First-principles data

Within GGA-PBEsol, the (210) surface of Rh2As [Pnma] is found to have a surface energy of 1.56 J/m². Within r²SCAN, a B20 FeGe(110) slab [P2₁3] is found to have a surface energy of 1.12 J/m². Within r²SCAN, a ScZr₄N₅(310) slab [I4/m] is found to have a surface energy of 1.58 J/m². a SrAg₉Zn₂(301) slab [I4₁/amd] was studied in GGA-PBEsol, where its surface energy equals 1.01 J/m². a ZrPd₂P₂(0001) slab [P3̄m1] was studied in r²SCAN, where its surface energy equals 0.83 J/m². an In₂Te₃(011̄2) slab [P3̄m1] was studied in r2SCAN+rVV10 (remark: perhaps lowered by a distortion), where its surface energy equals 0.28 J/m². Within r²SCAN, a BaDyCuTe₃(130) slab [Cmcm] is found to have a surface energy of 0.36 J/m². Within r²SCAN, a LaPd₂Ge₂(105) slab [I4/mmm] is found to have a surface energy of 1.11 J/m².